First-principles data

| Compound | Symmetry | Theory | Remark | Mixing energy relative to NaLiNb₂O₆ and NaLiTa₂O₆ in the R3 structure [meV/atom] |
|---|---|---|---|---|
| NaLiTaNbO₆ | No. 146 | rSCAN | doubtful: it includes the strain energy of another functional's geometry | 2.185 |